Simulation summary

La3Ga2 (C2/c)
functional: r2SCAN
average volume per atom: 28.2 Å3/atom

PdCrBr6 (C2/m)
functional: r²SCAN+U+rVV10
me* (DOS): 8.1 m0
effective density of states in the conduction band at 300 K: 5.7e+20 per cm³
gap to the next-higher conduction band in the same spin channel: 0.71 eV
valence-band hole effective mass: 1.5 m0
density of states effective mass of holes: 3.8 m0
valence-band effective DOS at 300 K: 1.8e+20 per cm³

Sr4SnRuO8 (P4/mmm, tetragonal)
functional: HSE06
calculated bandgap energy: 0.00 eV

Cu2SiO3 (Cmc21)
functional: r2SCAN
single-crystal elastic constant C44: 34.8 GPa
single-crystal elastic constant C55: 4.3 GPa
single-crystal elastic constant C66: 1.6 GPa

ZrTaPd14 (P4/mmm)
functional: r2SCAN
real part ε1 of the complex permittivity for 633 nm light: -1.2
imaginary dielectric function ε2(633 nm): 37

La5AgTi2O7S5 (Pnma, orthorhombic)
functional: r2SCAN
E_above_hull: 0.0 meV/atom
atomisation energy per atom: 6.31 eV/atom
calculated density: 5.42 g cm⁻³

Sc4RhPd2Ag (R-3m, rhombohedral)
functional: r2SCAN
shortest Sc–Rh distance: 2.76 Å
shortest Sc–Pd distance: 2.77 Å
shortest Sc–Ag distance: 2.90 Å

BaSrHgSb2 (Cmc2_1, orthorhombic)
functional: r²SCAN shifted to the HSE06 gap+SOC
calculated blueshift of the absorption onset from the bandgap: 0.16 eV
direct absorption edge (α = 10 μm⁻¹): 1.74 eV
direct absorption coefficient at 589 nm: 22 per μm
ideal PCE at 0.5 μm absorber thickness (direct transitions only): 11.7 %